Sc2Al2SiO8 [C2/m] was studied in SevenNet-0 (machine-learned potential), where its Voigt–Reuss–Hill shear modulus equals 66.36 GPa, its aggregate Young's modulus Y (VRH) equals 174.6 GPa, its highest Γ-point phonon frequency of the simulation cell equals 775.6 cm⁻¹, its Hill-averaged Poisson ratio equals 0.315, its v_L (polycrystal) equals 8.175 km s⁻¹ and its polycrystalline shear wave velocity equals 4.247 km s⁻¹.